First-principles data

According to r2SCAN+U, Cs2NaCeCl6 [Fm-3m] has a mean atomic volume of 32.9 Å^3/atom. At the r2SCAN+rVV10 level, CuMg2InSe4 [Cm, monoclinic] shows an average on-site IFC (Cu) of 52 N/m, an average on-site IFC (Mg) of 103 N/m, an average on-site IFC (In) of 133 N/m and an average on-site IFC (Se) of 120 N/m. According to r2SCAN, NdTeF [P4/nmm, tetragonal] (300 K) has a third- to second-order force ratio F_3/F_2 in percent at classical thermal displacements of 16, a 100 × τ_4ph⁻¹/τ_total⁻¹ for heat-carrying modes of 9 and a percentage contribution of tunneling to thermal conductivity of 5. According to HSE06, NaCaSiO3(OH) [P21, monoclinic] has a high-frequency relative permittivity of 2.55, a real part of the refractive index of 1.60, a linear birefringence of 0.041, a below-bandgap Fresnel reflectance of 0.053 and an α_el of 7.55 Å³ per formula unit.